Simulation summary

compound & space group & theory & lowest Γ-point phonon frequency excluding acoustic modes (imaginary reported as negative) [cm^-1] \\
\hline
tetragonal Au$_2$Hg$_2$La & I4/mmm & GGA-PBEsol & 42.50 \\
tetragonal Br$_2$Cl$_4$CsMnRb & I-4m2 & PET-OMat-S (machine-learned potential) & 29.73 \\